First-principles data

| Crystal | Space group | System | Theory | Remark | Result |
|---|---|---|---|---|---|
| dissociation of adsorbed H2O into OH* and H* on Rh(211) bearing 1.7 hexafluoroacetylacetonate per nm² | - | 1.78 nm² cell, hfac: hexafluoroacetylacetonate | r2SCAN+rVV10//rev-vdW-DF2 | not checked against measurements; the layer rearranges into a lower form than its reference; the layer has a lower arrangement that the search missed; the search may have missed a lower arrangement of the layer; the slab's lower magnetic state isn't used | surface reaction energy ΔE, each adsorbate in its own cell -0.14 eV |
| amorphous Ga-Zn oxide (Ga:Zn = 1:5) | - | O atom (bonded to 1 Ga and 2 Zn; 3.01 Å from the defect) at an O vacancy holding one H (charge +1; as H on metal; the missing O was bonded to 1 Ga and 3 Zn; nearest metals Zn at 1.7 Å, Zn at 2.1 Å, Zn at 2.2 Å, Ga at 3.0 Å and Zn at 3.4 Å) | r2SCAN | not checked against measurements; a learned potential made the glass; without the cell's charged background, about 0.2 eV higher per unit of positive charge; with the core hole its sign may differ | O 1s binding energy shift without final-state effects, relative to the O average in the defect-free film -0.12 eV; initial-state ΔBE(O 1s) vs. the same atom without the defect 0.17 eV |
| hydroxylated α-Al2O3(0001) with a bridging OH density of 15.3 nm⁻² | - | band of the O-H stretch of hydrogen-bonded OH bonded to two Al (the lower in wavenumber of 2 such; one mode per cell) at the reacting site after the step O-SiMe3* + AlMe3 → O-AlMe2* + SiMe4 (earlier: SiMe3(NMe2) binds at O-H and loses NMe2 as HNMe2), computational cell 1.4 nm² in area | PBEsol | the product may have lower forms | mean internuclear distance r of the bonds taking part in the stretch 0.985 angstrom |
| AgBiP2Se6 monolayer, CuInP2S6 structure type | - | relaxed from polar initial geometry, dipole pointing upward | r2SCAN+rVV10 | not checked against measurements | shortest bismuth–selenium distance for 6-coordinate bismuth 2.95 angstrom; longest Bi-Se distance for 6-coordinate Bi 2.96 angstrom; shortest silver–selenium distance for 6-coordinate silver 2.81 angstrom; longest Ag-Se distance for 6-coordinate Ag 2.95 angstrom |
| hydroxylated α-cristobalite SiO2(101) (single silanols, 4.9 OH/nm²) | - | band of the Si-O stretch of OH bonded to In and Si (one mode per cell) at the reacting site after the step In-O-H* + HfCl4 → In-O-HfCl3* + HCl (earlier: InMe3 binds at O-H and loses Me as CH4, then H2O replaces the grafted group's Me with OH, releasing CH4 (twice)), computational cell 1.6 nm² in area | r2SCAN+rVV10 | not checked against measurements; the product may have lower forms | infrared band strength per cell for out-of-plane polarisation 77 km/mol |
| reaction of adsorbed BH3 with adsorbed Cl to give adsorbed BH2 and adsorbed HCl on Ir(111) pre-covered with 7.8 Cl atoms per nm² | - | slab area 1.03 × 10⁻¹⁴ cm² per cell | harmonic transition-state theory on r2SCAN+rVV10//rev-vdW-DF2 | the same calculation in rev-vdW-DF2 missed its lab check on clean surfaces' barriers; the layer rearranges into a higher form than its reference, and a lower one may exist; the search may have missed a lower arrangement of the layer; further bonds break past the saddle | common logarithm of the rate constant of the forward reaction in s⁻¹ per site, at 200 °C and unit coverages 2.8; common logarithm of the rate constant of the forward reaction in s⁻¹ per site, at 300 °C and unit coverages 4.6; common logarithm of the rate constant of the forward reaction in s⁻¹ per site, at 400 °C and unit coverages 5.8 |
| gaseous Si(OH)(OtBu) | - | name: (tert-butoxo)(hydroxo)silicon | binary-encounter-Bethe (BEB) theory on G0W0 levels//ωB97X-D3(BJ) | not checked against measurements | electron-impact TICS at 70 eV 18.4 Å²; electron-impact TICS at 100 eV 18.0 Å²; electron-impact TICS at 200 eV 14.4 Å²; electron-impact TICS at 500 eV 8.49 Å²; electron-impact TICS at 1000 eV 5.15 Å² |
| NH2 adsorbed on bare GaSb(110) | - | coverage 0.63 per nm², intact | r2SCAN+rVV10 | - | shortest bond from adsorbate N to surface Ga 1.85 angstrom; largest adsorption-induced change in N-H bond length -0.015 angstrom |
| 3C polytype of SiC (F-43m) with indium substituting for 3.7% of the carbon at a dopant density of 1.8×10²¹ cm⁻³ | - | periodic dopants in charge state q = 0, undoped lattice parameters from r2SCAN, w/o SOC | HSE06 on r2SCAN geometries | not checked against measurements; unreliable, as the coarse k-mesh may polarize the carriers falsely; dopant states pin the Fermi level, so the carrier count is an estimate | total magnetization per dopant atom 1.64 Bohr magnetons; In magnetic moment 0.30 Bohr magnetons; magnetic moment on the neighbours of In 0.28 Bohr magnetons |
| P-doped ZnSe (F-43m, 6.9×10²⁰ cm⁻³, 3.12% of Se sites substituted) | - | periodic dopants in charge state q = 0, undoped lattice parameters from r2SCAN, w/o SOC | r2SCAN | not checked against measurements | E_VBM − EF 0.122 eV; CBM position above EF 1.928 eV |
| B3-type Al0.67Sc0.33N with cation-site occupancies of 2.08% Ca and 2.08% Ti | - | fully relaxed Al30Sc16TiCaN48 supercell, one special quasi-random structure | r2SCAN+rVV10 | - | effective coordination number of aluminum 4.0; average bond length of Al 1.913 angstrom; effective coordination number of scandium 4.0; average bond length of Sc 2.074 angstrom; effective coordination number of calcium 4.0; average bond length of Ca 2.243 angstrom |
| fluorinated monoclinic HfO2(-111), with 18.3 F per nm² | - | F atom (bonded to Mo; F-Mo 1.82 Å; one of 4 alike) of intact adsorbed MoF6, coverage 0.76 per nm² | r2SCAN on r2SCAN+rVV10 geometries | the surface is metastable, as it has a lower form; a bond of the surface opens; less sure, as electrons probably drifted into a level that the hole pulls down | atoms-in-molecules (AIM) charge on F with the core vacancy present and its charge counted 0.07 e; core-hole-induced increase in the adsorbate's Bader electron count (overestimates CT) 0.08 |
| Zn_3 on clean GaAs(110) | - | most stable 3D or vertical isomer | r2SCAN+rVV10 | - | minimum Zn-Zn interatomic distance in the cluster 2.51 angstrom; d_min to surface Ga 2.48 angstrom; Σq_Bader over the cluster atoms 0.45 e; ms of the cluster (Hirshfeld, net) 0.0 Bohr magnetons; adhesion energy relative to the free cluster frozen in its supported geometry (positive = bound) 2.48 eV |
| the reaction CH3* → CH2* + H* on Si-terminated TaSi2(10-12) precovered with 7.9 CH3 per nm² | - | 1.53 nm² cell | harmonic transition-state theory on RPBE//rev-vdW-DF2 | the surface itself rearranges; the layer rearranges into a higher form than its reference, and a lower one may exist; the layer has a lower arrangement that the search missed | log10 of the forward rate constant in s⁻¹ at 200 °C 6.9; log10 of the forward rate constant in s⁻¹ at 300 °C 7.8; log10 of the forward rate constant in s⁻¹ at 400 °C 8.5 |
| amorphous Ta2O5 with a surface OH density of 4.7 nm⁻² | - | etch step *Ta + *OH + HF(g) + NH3(g) → *Ta-F + H2O(g) + NH3(g) (HF turning OH into H2O, with NH3 as the proton's relay), at a site with one Ta that starts bonded to O at 1.88, O at 1.89, O at 1.90, O at 1.91 and O at 2.05 Å, 1.27 nm² cell | RPBE//r2SCAN+rVV10 | not checked against measurements; a higher saddle may lie on the way; one patch of a glass that a learned potential made; the saddle covers only a later part of the step; the saddle covers only part of the step; the surface is metastable, as it has a lower form | reverse barrier from the adsorbed products 0.12 eV |
| C | Fd-3m | Cd on C's site, charge +1, spin 3/2, about Td symmetry | r2SCAN on HSE06 geometries | - | total carbon spin population 2.71 electrons; total cadmium spin population 0.29 electrons |